First-principles data

Compound; Case; Functional; Remark; Result
SiH3 adsorbed on Ru/Si-terminated CsCl-type RuSi(110) precovered with 6.2 CO per nm²; 0.97 nm² cell; optB88-vdW//rev-vdW-DF2; the same calculation in rev-vdW-DF2 missed its lab check on clean surfaces; "energy of formation from SiH₄(g) and H₂(g) -0.90 eV; ΔE_ads relative to the clean surface (positive = weaker adsorption) 0.30 eV"
Hf(NH₃)Br adsorbate on the Hf/N-terminated HfN(100) facet; -; optB88-vdW//rev-vdW-DF2; the same calculation in rev-vdW-DF2 missed its lab check; energy of formation from Hf(s), HBr(g), NH₃(g) and H₂(g) -2.21 eV
Si vacancy near the interface of HfO₂/SiO₂ on (110)-oriented Si; 0.8 Å into the Si from interface 1, the upper (110) face of Si against SiO2, at a site bonded to 1 O + 3 Si, Fermi level at the VBM of Si, against Si; r2SCAN; "one site in one model; includes a wider rearrangement of the stack; the carrier is trapped on other atoms nearby; not checked against measurements"; formation energy of the -1 charge state 2.85 eV
Al(CH3CH(CH2)CH3)3I adsorbed on Al/Cu-terminated θ-CuAl2(101); -; RPBE//rev-vdW-DF2; the same calculation in rev-vdW-DF2 missed its lab check; energy of formation from Al(s), CH₄(g), HI(g) and H₂(g) 8.87 eV
C₂H₅ adsorbed on N(CH₃)₂-precovered Mo(110) with 4.5 N(CH₃)₂ per nm²; supercell area of 1.12 nm²; optB88-vdW//rev-vdW-DF2; "the same calculation in rev-vdW-DF2 missed its lab check on clean surfaces; the layer rearranges into a higher form than its reference, and a lower one may exist"; "energy of formation from CH₄(g) and H₂(g) 1.12 eV; ΔE_ads relative to the clean surface (positive = weaker adsorption) 0.63 eV"
HCO adsorbed on Ru(0001) precovered with 2.9 tmm per nm²; 1.02 nm² cell, tmm: trimethylenemethane; rev-vdW-DF2; "this method missed its lab check on clean surfaces; an adsorbed state may be short-lived"; "formation energy relative to CH₄(g), H₂O(g) and H₂(g) 1.41 eV; ΔE_ads relative to the clean surface (positive = weaker adsorption) 0.27 eV"
adsorbed CCCH₂CH₂CH(C)O on Ir(100); -; RPBE//rev-vdW-DF2; the same calculation in rev-vdW-DF2 missed its lab check; formation energy relative to CH₄(g), H₂O(g) and H₂(g) 7.76 eV
H adatom on Si-terminated tetragonal WSi₂(112) at an initial Cl coverage of 4.8 nm⁻²; supercell area of 1.24 nm²; RPBE//rev-vdW-DF2; the same calculation in rev-vdW-DF2 missed its lab check on clean surfaces; "E_f [reference species: H₂(g)] -0.12 eV; ΔE_ads relative to the clean surface (positive = weaker adsorption) 0.40 eV"
SiF₂N(CH₃)₂ adsorbate on the Si/Ti-terminated Ti₅Si₃(0001) facet; -; rev-vdW-DF2; "this method missed its lab check; the program warned about an electronic state"; ΔE_f (references: CH₄(g), NH₃(g), SiH₄(g), HF(g), H₂(g)) -3.53 eV
CH₃NC(CH₃)NCH adsorbate on the Co/Si-terminated CoSi₂(110) facet; -; optB88-vdW//rev-vdW-DF2; the same calculation in rev-vdW-DF2 missed its lab check; formation energy relative to CH₄(g), NH₃(g) and H₂(g) 3.37 eV
atomic H adsorbed on Ni-terminated δ-Ni₂Si(100) (axes b < a < c) precovered with 5.7 SiCl per nm²; supercell area of 1.05 nm²; rev-vdW-DF2; this method missed its lab check on clean surfaces; "E_f [reference species: H₂(g)] -0.25 eV; ΔE_ads relative to the clean surface (positive = weaker adsorption) 0.02 eV"
interstitial O in amorphous In-Zn-O with an In/Zn atomic ratio of 2/1; at a site where it rests at charge 0 as a peroxide ion, with O bonded to Zn at 2.02 Å, In at 2.31 Å, and O bonded to In at 2.12 Å, Zn at 2.15 Å, Zn at 2.16 Å, Fermi level at the conduction band minimum, against ½O2; HISS; "a learned potential made the glass; not checked against measurements, and a related check on crystals missed; one site in one model; includes a lasting rearrangement of the glass"; energy required to form the defect in charge state -2 -1.10 eV
H* on Si-terminated NbSi₂(101̄2) with O preadsorbed at a coverage of 13.7 nm⁻²; supercell area of 1.53 nm²; RPBE//rev-vdW-DF2; "the same calculation in rev-vdW-DF2 missed its lab check on clean surfaces; the surface itself rearranges; the layer rearranges into a lower form than its reference; may include a further rebuilding of the surface"; "E_f [reference species: H₂(g)] -0.28 eV; ΔE_ads relative to the clean surface (positive = weaker adsorption) 0.03 eV"
H_i near the SiO₂/Al₀.₂₅Ga₀.₇₅N interfaces (polar faces of Al₀.₂₅Ga₀.₇₅N); 3.4 Å into the Al0.25Ga0.75N from interface 1, the metal face, (0001), of Al0.25Ga0.75N against SiO2, bonded to 1 N at charge +1, bonded to 2 Al + 1 Ga at charge -1, Fermi level at the VBM of Al0.25Ga0.75N, against H2 molecules; HISS; "one site in one model; its depth differs with its charge; not checked against measurements"; "formation energy of the +1 charge state -1.24 eV; formation energy of the -1 charge state 5.25 eV"
Al(CH₃)₃F* on Al₃Ta(110) (Al-terminated) with 8.6 C per nm² pre-adsorbed; supercell area of 1.4 nm²; r2SCAN+rVV10//rev-vdW-DF2; "the same calculation in rev-vdW-DF2 missed its lab check on clean surfaces; the surface itself rearranges; the layer rearranges into a lower form than its reference; the layer has a lower arrangement that the search missed; may include a further rebuilding of the surface"; energy of formation from Al(s), CH₄(g), HF(g) and H₂(g) -2.06 eV
NH adsorbed on Al-terminated Ni2Al3(10-11); -; RPBE//rev-vdW-DF2; the same calculation in rev-vdW-DF2 missed its lab check; energy of formation from NH₃(g) and H₂(g) -0.84 eV